When a Sr dopant on a Bi site (Sr<sub>Bi</sub>) (6-fold site) in bismuth niobate (P-1) (25% Sr doping) is calculated with DFT (LDA) (remark: doubtful: the moment doesn't fit the electron count, so bands are partly filled on this k-mesh), the total magnetic moment per cell is 0.613 μ_B and the maximum local spin moment is 0.107 μ_B.

We ran r²SCAN-L on Heusler ScPd<sub>2</sub>Sn and found that its density of electronic states g(E) within roughly 0.2 eV on either side of the Fermi level is 0.482 states/eV per atom and its ⟨v<sub>F</sub>⟩ is 4.962 10⁵ m/s.

When Ca<sub>4</sub>Pd<sub>2</sub>Au (R-3m) is calculated with r²SCAN+SOC, the average volume per atom is 25 Å³ per atom.

We ran DFT-PBEsol on a (110) slab of BaYIn<sub>2</sub> (P4/mmm) (5.5 Å thick layer) and found that its surface energy per unit area is 0.7 J m⁻².

When Ti<sub>6</sub>CuGa<sub>2</sub> (P-62m) is calculated with PET-MAD-S 1.6 (machine-learned potential), the heat of formation is -0.3 eV atom⁻¹.

We ran hybrid DFT (HSE06) on a (010) slab of InGa<sub>2</sub>As<sub>2</sub>Sb (Cm) (4.2 Å thick layer) and found that its electron affinity is 3.5 eV.

When the neutral Al vacancy (V<sub>Al</sub>) in FeAlO<sub>4</sub> (I4<sub>1</sub>md) (simulation box of 36 atoms) is calculated with r²SCAN+rVV10 (remark: not the ground state; doubtful: the moment doesn't fit the electron count, so bands are partly filled on this k-mesh), the total magnetic moment per cell is 19.67 μ_B and the maximum local spin moment is 2.212 μ_B.

When Zr<sub>7</sub>C<sub>2</sub>N<sub>5</sub> (C2/m) is calculated with DFT (r2SCAN), the density of electronic states g(E) within roughly 0.4 eV on either side of the Fermi level is 0.267 states/eV per atom.

We ran PBE0 on a Sc dopant on a La site (Sc<sub>La</sub>) (next to 3 H) in La<sub>2</sub>Se<sub>2</sub>HF (P-6m2) (substitution level 1/8) and found that its calculated max. energy gap near E<sub>F</sub> is 2.995 eV and its calculated HOMO-LUMO energy gap ΔE<sub>HL</sub> is 2.995 eV.

We ran DFT (r2SCAN) on the (100) surface of AgPbSeF (P4/nmm) (12.3 Å film) and found that its electron affinity is 3.3 eV.

When AgHS (Aem2) is calculated with PET-OMAD-S+D3(BJ) (machine-learned potential), the average volume per atom is 17 Å³ per atom.

We ran DFT-PBEsol on a neutral La self-interstitial (La<sub>i</sub>) in La<sub>2</sub>Y<sub>3</sub>ScTe<sub>6</sub> (P-1) (36 atoms per supercell, pure elements as reference) and found that its defect formation enthalpy ΔH<sub>f</sub> is 1.9 eV.

When a (100) slab of BeAg2SnS4 (I-42m) (t_film = 10.5 Å) is calculated with hybrid DFT (HSE06), the calculated band-gap energy is 1.7 eV.

We ran DFT-PBEsol on V<sub>5</sub>Au (P2/m) (remark: doubtful: it relaxed to a cell whose proportions differ from the given one's by over 8%) and found that its average volume per atom is 14 Å³ per atom.

We ran optB88-vdW on a Hg dopant on an Ag site (Hg<sub>Ag</sub>) (site 2 of 2) in BaAg<sub>2</sub>SnS<sub>3</sub>Se (P1) (substitution level 1/8) (remark: doubtful: it includes the strain energy of another functional's geometry) and found that its substitution energy E<sub>sub</sub> is 0.8 eV.

We ran WC on BeZnSiGeAs<sub>4</sub> (I-4) and found that its reciprocal of the direction-averaged inverse hole effective mass is 0.155 m0.

We ran DFT-PBEsol on Ni<sub>4</sub>CuAl<sub>5</sub> (P4/mmm) and found that its bulk modulus K is 165 GPa.

When the (11-20) surface of V2Ru3Ge2 (R3m) (10.4 Å film) is calculated with DFT-PBEsol, the calculated band-gap energy is 0.0 eV.

We ran DFT (r2SCAN) on the neutral Mg vacancy (V<sub>Mg</sub>) in Mg<sub>3</sub>Y<sub>3</sub>IrPt<sub>2</sub> (P31m) (27 atoms per supercell, pure elements as reference) and found that its defect formation enthalpy ΔH<sub>f</sub> is 1.7 eV.

When a Ge dopant on a C site (Ge<sub>C</sub>) (site 2 of 3) in Zr<sub>4</sub>Ta<sub>2</sub>C<sub>5</sub> (C2/m) (substitution level 1/15) is calculated with HSEsol, the density of electronic states g(E) within roughly 0.4 eV on either side of the Fermi level is 0.239 states/eV per atom.

We ran DFT-PBEsol on Cu2HgSiS4 (I-42m) and found that its reciprocal of the direction-averaged inverse hole effective mass is 0.332 m0, its G<sub>VRH</sub> is 30.22 GPa, its VRH Young's modulus is 81.02 GPa, its elastic tensor component C<sub>11</sub> is 112.1 GPa, its elastic tensor component C<sub>12</sub> is 74.74 GPa and its elastic tensor component C<sub>13</sub> is 71.02 GPa.

When the neutral In vacancy (V<sub>In</sub>) (site 2 of 2) in CaIn<sub>6</sub>Sn (P4/mmm) (simulation box of 32 atoms) is calculated with DFT (r2SCAN), the density of electronic states g(E) within roughly 0.4 eV on either side of the Fermi level is 0.428 states/eV per atom.

We ran vdW-DF-cx on Rb<sub>3</sub>FeO<sub>3</sub> (C2/m) and found that its maximum local spin moment is 3.617 μ_B.

We ran hybrid DFT (HSE06) on CdZn<sub>2</sub>S<sub>3</sub> (Cm) and found that its calculated max. energy gap near E<sub>F</sub> is 2.762 eV and its calculated HOMO-LUMO energy gap ΔE<sub>HL</sub> is 2.762 eV.